{"formula": "Ag₂CdPbS₂Se₂", "sg": "#42", "case": "shear strain of +2.4% between the [100] and [010] directions", "xc": "PBEsol+D3", "calculated Eg [eV]": 0.00}